Calculated properties

Within r2SCAN, Li migration by the vacancy mechanism in OsAl in Pm-3m (on Os's site, paired with a vacancy of Os) (remark: not checked against measurements; an upper bound; activation energies built on it missed their lab check) is found to have a migration barrier (in all three dimensions) of 2.97 eV and a top of the highest hop in which the guest moves (above the lowest guest-vacancy pair) of 1.19 eV. Within r2SCAN on HSE06 geometries, Mn on Ga's site next to Zn on Ga's site in wurtzite GaN in P63mc (charge -1, spin 2, about Cs symmetry, nucleus: N with 1 Mn at 1.89 Å, 2 Ga at 1.91 Å and 1 Zn at 2.09 Å, 1.89 Å from the atom with the most spin) (remark: in a test radical the isotropic part was over 25% off the all-electron value) is found to have an isotropic ¹⁴N hyperfine coupling a of -0.18 MHz and an axial ¹⁴N hyperfine coupling b (A∥ = a + 2b) of -1.84 MHz. Within HSE06 ΔSCF on r2SCAN+rVV10 geometries, a C atom (bonded to 3 H and Si; one of 3 alike) of intact adsorbed SiMe4 on bare monoclinic HfO2(001) (coverage 0.95 per nm²) (remark: not checked against measurements; the surface is metastable, as it has a lower form) is found to have a core-level C 1s binding-energy shift (relative to C bonded to 3 H and Si in gaseous SiMe4) of -0.05 eV. a single quintuple layer of Al2S2Se in the α-In2Se3 type with S-Al-Se-Al-S atomic sheets from the bottom (in a form with sixfold metals and the middle anion off-centre, on its own relaxed lattice) was studied in r2SCAN (remark: not checked against measurements), where its energy relative to the polar form equals 38.11 meV per 5-atom cell. An O atom (bonded to 1 In and 3 Zn; 3.55 Å from the defect) at an O vacancy (charge +2; the missing O was bonded to 1 In and 3 Zn; nearest metals Zn at 2.1 Å, Zn at 2.1 Å, In at 2.5 Å, Zn at 2.8 Å and In at 3.3 Å) in amorphous oxide of In and Zn in the atomic ratio 1:3 was studied in r2SCAN (remark: not checked against measurements; a learned potential made the glass; without the cell's charged background, about 0.2 eV higher per unit of positive charge; with the core hole its sign may differ), where its initial-state O 1s binding-energy shift (relative to its element's mean in the defect-free film) equals 0.67 eV and its initial-state O 1s binding-energy shift (relative to the same atom without the defect) equals 0.17 eV. Within rev-vdW-DF2//r2SCAN+rVV10, the reaction Al(NH2)3* → Al vacancy + Al(NH2)3(g) at a top Al atom (originally bonded to 6 F) on six-coordinate site of α-AlF3(01-12) (lateral cell area of 1.92 nm²) (remark: not checked against measurements) is found to have a desorption energy of the etch product of 6.07 eV. Within r2SCAN on HSE06 geometries, the Al_La–Al_La center in hexagonal La2O3 (charge +1, spin 1/2, about C1 symmetry, nucleus: La with 7 O at 2.35 to 2.81 Å, 2.81 Å from the atom with the most spin, mean of 2 alike) is found to have a net spin on the atom (in its Voronoi cell) of -0.005 electrons. Within r2SCAN+rVV10, the etch step (*N)2Si(OH)2 + H2O(g) + H2O(g) → (*N)Si(OH)3 + *NH + H2O(g) (H2O breaking the Si-N back bond, with a second H2O as the proton's relay; once the site has reacted with 1 H2O; the site also has a dative bond to *NH2) on (0001) surface of β-Si3N4 terminated by OH (6.0 nm⁻²) and NH (6.0 nm⁻²) (periodic slab with a lateral area of 1.50 nm²) (remark: includes the relief of any strain from the step before; the surface is metastable, as it has a lower form) is found to have a zero-point correction to the reaction energy (from the separated reactants to the separated products) of 0.12 eV. a V_O–N complex near the a-Al2O3/bixbyite In2O3(001) interface (5.2 Å into the a-Al2O3 from interface 1) was studied in HSE06 (remark: one site in one model; the passivant doesn't stay bonded at the defect; includes a wider rearrangement of the stack; its depth differs with its charge; this method missed its lab check), where its transition level above valence band of bixbyite In2O3 (+5/+4) equals 1.25 eV. Hg_Si in alpha-quartz SiO2 in P3_221 (charge +1, spin 3/2, about C1 symmetry, nucleus: Si with 4 O at 1.59 to 1.69 Å, 3.96 Å from the atom with the most spin) was studied in HSE06 (remark: a lower, rearranged state exists; the ground state is unsure), where its net spin on the atom (in its Voronoi cell) equals -0.012 electrons, its net s spin on the atom (in its PAW sphere) equals -0.003 electrons, its net p spin on the atom (in its PAW sphere) equals -0.009 electrons and its net d spin on the atom (in its PAW sphere) equals -0.003 electrons. Within harmonic transition-state theory on r2SCAN+rVV10//rev-vdW-DF2, the reaction RuCp2* → Ru(cyclo[CCHCHCHCH])(Cp)* + H* on Al/Ru-terminated RuAl(110) (remark: the same calculation in rev-vdW-DF2 missed its lab check on barriers; the slab's lower magnetic state isn't used) is found to have a log10 of the forward rate constant in s⁻¹ (200 °C) of 11.7, a log10 of the forward rate constant in s⁻¹ (300 °C) of 12.0, a log10 of the forward rate constant in s⁻¹ (400 °C) of 12.2 and a log10 of the reaction probability per collision from the gas (300 °C) of 0.0. Within r2SCAN, an In atom (bonded to 5 O and 1 H; to 5 O without the defect; 2.03 Å from the defect) at interstitial H (charge -1; as H on metal; nearest metals Zn at 1.6 Å, In at 2.0 Å, Zn at 2.4 Å, Zn at 2.6 Å and Zn at 3.2 Å) in amorphous phase of In-Ga-Zn-O with 5:1:6 cation stoichiometry (remark: not checked against measurements; a learned potential made the glass; usually not the lowest form at this charge; includes a lasting rearrangement of the glass; without the cell's charged background, about 0.2 eV higher per unit of positive charge; with the core hole its sign may differ) is found to have an initial-state In 1s binding-energy shift (relative to its element's mean in the defect-free film) of -0.04 eV and an initial-state In 1s binding-energy shift (relative to the same atom without the defect) of -0.21 eV. Within r2SCAN + Landauer transport, Ti at the Σ3 (112)[1-10] symmetric tilt grain boundary (coherent twin) in bcc W (substituting for W, 8.13 solute atoms per nm²) (remark: this method missed its lab check on pure metals' clean boundaries; the solute hardly binds there; the solute's site lies off the boundary plane; the solute changed the boundary's structure; the functionals differ widely on the added resistance; may not be converged) is found to have a specific resistance added to the clean boundary's of 0.159 fΩ m², a specific resistance of 1.15 fΩ m², a mean electron reflection probability of 49.1 % and a Landauer conductance per area of 0.4259 ×10¹⁵ S/m². Ar trapped at a vacancy of Si in ZrSi2 in Cmcm (the lowest of the inequivalent Si sites, Ar next to 12 Si and 4 Zr) was studied in r2SCAN (remark: rough, from a coarse k-mesh), where its relaxation volume equals 14.0 Å³. An O atom (bonded to 3 Ga at 1.80 to 2.22 Å) in amorphous oxide of In and Ga in the atomic ratio 1:2 (undefected host, quenched structure no. 3) was studied in r2SCAN (remark: such values missed their lab check; a learned potential made the glass), where its quadrupole coupling C_Q of ¹⁷O equals 5.03 MHz and its field-gradient asymmetry η equals 0.65. An O atom (neighbours Ga at 1.83 Å (which has 4 O), Ga at 1.88 Å (4 O), Zn at 2.02 Å (4 O)) in amorphous phase of In-Ga-Zn-O with 1:3:2 cation stoichiometry (defect-free quenched configuration #5, spectral broadening 1 eV, measured ZnO peak used as the energy calibration standard) was studied in r2SCAN with a full core hole (remark: not checked against measurements; a learned potential made the glass), where its peak cross-section of the O K-edge absorption (1st of 3 peaks) equals 1.16 Mb, its peak cross-section of the O K-edge absorption (2nd of 3 peaks) equals 0.96 Mb and its peak cross-section of the O K-edge absorption (3rd of 3 peaks) equals 0.42 Mb.